r2SCAN+rVV10 predicts that one O2 molecule on freestanding N-doped porous graphene (pore of one missing six-atom ring, 6 substitutional N atoms at the rim) (remark: r2SCAN+rVV10 missed its lab check on the few such cases measured; one such state, which may not be the lowest) has an energy relative to the free gas (dissociated and chemisorbed) of 0.101 eV.
rev-vdW-DF2 on r2SCAN+rVV10 geometries gives one O2 molecule on a substrate-free single-layer h-BN nanosheet with a triangular N-centered tetravacancy lined by 6 O atoms in place of the original rim atoms (remark: r2SCAN+rVV10 missed its lab check on the few such cases measured; partly strain, at r2SCAN+rVV10's lattice constant) a ΔE (free gas → permeation TS) of 0.55 eV and a ΔE‡ for passage through the sheet from the physisorption well of 0.66 eV.
r2SCAN+rVV10 predicts that one He atom on free-standing graphene with a six-atom hole (one ring) (remark: r2SCAN+rVV10 missed its lab check on the few such cases measured) has a ΔE (free gas → permeation TS) of 0.11 eV, a physical adsorption energy (negative = energetically favorable) of -0.010 eV and a ΔE‡ for passage through the sheet from the physisorption well of 0.121 eV.